First-principles data

Ir₂LaZn₂ [I4/mmm] / DFT-r2SCAN / volume 18.5 Å³ per atom
MgVO3 [Cmcm], +2.4% biaxial strain in the (100) plane / DFT (LDA) / magnetic moment 0.20 μB per atom
TiAl3-type Pt₃V, under biaxial strain of +2.4% in the (001) plane, other dimensions fixed / DFT-PBEsol / density of states within about 0.2 eV of the Fermi level 0.983 states/eV per atom / mean Fermi velocity 2.873 10⁵ m/s / spin polarisation near the Fermi level 30.76 % / largest spin moment on one atom 0.557 μB / energy relative to the unstrained cell 29.38 meV/atom / mean in-plane stress, positive in tension 12.98 GPa; vs measured: unstrained Pt3V (phase not stated): ordered moment 1 μB (for V, 1.7 K, atomically ordered)
C₁₆H₂₂O₈ [P1̄], at 1 GPa / HSE06+D3(BJ) (remark: without LO-TO splitting) / highest zone-center phonon 3199 cm⁻¹